Computed values

Compound; Symmetry; Method; Result
ordered HfSe1.5S0.5; Pmn21; r2SCAN+rVV10; "layer thickness between outermost nuclei 3.16 Å; layer strain when freed 0.0 %; layer spacing in the crystal 6.23 Å; shortest contact between layers 3.75 Å"
GeO; Pca21; r2SCAN+rVV10; "layer thickness between outermost nuclei 2.31 Å; layer spacing in the crystal 5.27 Å; shortest contact between layers 3.75 Å"
MnRuSe2 (manganese ruthenium selenide); P-4m2; r2SCAN+rVV10; "layer thickness between outermost nuclei 3.08 Å; layer strain when freed 0.0 %; layer spacing in the crystal 5.62 Å; shortest contact between layers 3.71 Å"
CaTi8Se16 (calcium titanium selenide); P-3m1; r2SCAN+rVV10; "layer thickness between outermost nuclei 10.12 Å; layer strain when freed 0.0 %; layer spacing in the crystal 13.10 Å; shortest contact between layers 3.63 Å"
SiP; Cmc21; r2SCAN+rVV10; "layer thickness between outermost nuclei 4.69 Å; layer spacing in the crystal 6.91 Å; shortest contact between layers 3.73 Å"
LiAu2Br5 (lithium gold bromide); P1; r2SCAN+rVV10; "layer thickness between outermost nuclei 4.04 Å; layer spacing in the crystal 5.40 Å; shortest contact between layers 3.12 Å"
SrNbP (strontium niobium phosphide); P4/nmm; r2SCAN+rVV10; "layer thickness between outermost nuclei 6.07 Å; layer strain when freed 0.6 %; layer spacing in the crystal 10.15 Å; shortest contact between layers 4.79 Å"
Zn4(P2S6)3; C2/m; r2SCAN+rVV10; "layer thickness between outermost nuclei 4.60 Å; layer spacing in the crystal 6.50 Å; shortest contact between layers 3.51 Å"
Ta2PdSe4S2; C2/m; r2SCAN+rVV10; "layer thickness between outermost nuclei 3.52 Å; layer spacing in the crystal 6.07 Å; shortest contact between layers 3.57 Å"
NaReO2F4; P-421m; r2SCAN+rVV10; "layer thickness between outermost nuclei 7.43 Å; layer strain when freed 0.0 %; layer spacing in the crystal 9.08 Å; shortest contact between layers 3.03 Å"
C8H16FeN4Na2O4S2; P21/c; r2SCAN+rVV10; "layer thickness between outermost nuclei 6.96 Å; layer spacing in the crystal 6.54 Å; shortest contact between layers 1.91 Å"
ZrGeSeS3; Cmc21; r2SCAN+rVV10; "layer thickness between outermost nuclei 6.56 Å; layer spacing in the crystal 7.16 Å; shortest contact between layers 3.60 Å"
ZrCl2; R3m; r2SCAN+rVV10; "layer thickness between outermost nuclei 3.43 Å; layer strain when freed 0.0 %; layer spacing in the crystal 6.46 Å; shortest contact between layers 3.61 Å"
BiSeBr; P63mc; r2SCAN+rVV10; "layer thickness between outermost nuclei 3.46 Å; layer strain when freed 0.0 %; layer spacing in the crystal 6.43 Å; shortest contact between layers 3.80 Å"
NbS3; Cmcm; r2SCAN+rVV10; "layer thickness between outermost nuclei 5.87 Å; layer spacing in the crystal 8.95 Å; shortest contact between layers 3.54 Å"
Mg2P2Se6; C2/m; r2SCAN+rVV10; "layer thickness between outermost nuclei 3.43 Å; layer strain when freed 0.0 %; layer spacing in the crystal 6.82 Å; shortest contact between layers 3.99 Å"
In2GaF5; C2/c; r2SCAN+rVV10; "layer thickness between outermost nuclei 4.67 Å; layer spacing in the crystal 7.41 Å; shortest contact between layers 3.50 Å"
Ba2Ni2Ga intermetallic; R-3m; r2SCAN+rVV10; "layer thickness between outermost nuclei 5.00 Å; layer strain when freed 0.5 %; layer spacing in the crystal 9.18 Å; shortest contact between layers 4.03 Å"
Y(SH)2I; P21/m; r2SCAN+rVV10; "layer thickness between outermost nuclei 6.34 Å; layer spacing in the crystal 7.81 Å; shortest contact between layers 2.92 Å"
CdC4N2H4Cl2; C2/m; r2SCAN+rVV10; "layer thickness between outermost nuclei 4.01 Å; layer spacing in the crystal 5.84 Å; shortest contact between layers 2.59 Å"
HfSnBr6 (hafnium tin bromide); P-31c; r2SCAN+rVV10; "layer thickness between outermost nuclei 3.05 Å; layer strain when freed 0.2 %; layer spacing in the crystal 6.12 Å; shortest contact between layers 3.74 Å"
CuSe2Br; P21/c; r2SCAN+rVV10; "layer thickness between outermost nuclei 3.17 Å; layer spacing in the crystal 5.30 Å; shortest contact between layers 3.42 Å"
NiRh2F11 (nickel rhodium fluoride); Iba2; r2SCAN+U+rVV10; "layer thickness between outermost nuclei 5.19 Å; layer spacing in the crystal 5.39 Å; shortest contact between layers 2.69 Å"
AgSbS3; R-3; r2SCAN+rVV10; "layer thickness between outermost nuclei 3.03 Å; layer strain when freed -0.2 %; layer spacing in the crystal 6.02 Å; shortest contact between layers 3.60 Å"
MnHfTe4 (manganese hafnium telluride); P2/m; r2SCAN+rVV10; "layer thickness between outermost nuclei 3.49 Å; layer spacing in the crystal 6.53 Å; shortest contact between layers 3.90 Å"
NaCSO3Cl3·H2O; P21/c; r2SCAN+rVV10; "layer thickness between outermost nuclei 9.89 Å; layer spacing in the crystal 11.88 Å; shortest contact between layers 3.51 Å"
V(CN2)F; Cmcm; r2SCAN+rVV10; "layer thickness between outermost nuclei 6.26 Å; layer spacing in the crystal 4.74 Å; shortest contact between layers 2.87 Å"
SrNiC (strontium nickel carbide); P4/nmm; r2SCAN+rVV10; "layer thickness between outermost nuclei 4.98 Å; layer strain when freed -0.4 %; layer spacing in the crystal 8.77 Å; shortest contact between layers 4.47 Å"
Ca2Ga2Se2S3; P-3m1; r2SCAN+rVV10; "layer thickness between outermost nuclei 12.89 Å; layer strain when freed 0.0 %; layer spacing in the crystal 16.14 Å; shortest contact between layers 3.97 Å"
C12H10Cl2CsN2O4; P-1; r2SCAN+rVV10; "layer thickness between outermost nuclei 13.31 Å; layer spacing in the crystal 11.68 Å; shortest contact between layers 2.38 Å"
Co2Te2BrCl; Pmm2; r2SCAN+rVV10; "layer thickness between outermost nuclei 5.41 Å; layer strain when freed -0.2 %; layer spacing in the crystal 7.29 Å; shortest contact between layers 3.67 Å"
TiTa2Se6 (titanium tantalum selenide); C2/m; r2SCAN+rVV10; "layer thickness between outermost nuclei 3.23 Å; layer spacing in the crystal 6.38 Å; shortest contact between layers 3.73 Å"